Simulation summary

## GaTaF6 in Fm-3m, #225, n-type conduction
HSE06 + SOC results
remark: The electrons are so heavy that they may hop rather than move in bands, which the calculation assumes
Seebeck coefficient at 600 K (doping 1e+18 per cm³): -811 μV/K
Seebeck coefficient at 600 K (doping 1e+19 per cm³): -613 μV/K
Seebeck coefficient at 600 K (doping 1e+20 per cm³): -414 μV/K
Seebeck coefficient at 600 K (doping 1e+21 per cm³): -214 μV/K

## VSbO5 in C2/c, #15, p-type carriers
r²SCAN + SOC results
Seebeck coefficient at 600 K (doping 1e+18 per cm³): 782 μV/K
Seebeck coefficient at 600 K (doping 1e+19 per cm³): 584 μV/K
Seebeck coefficient at 600 K (doping 1e+20 per cm³): 386 μV/K
Seebeck coefficient at 600 K (doping 1e+21 per cm³): 188 μV/K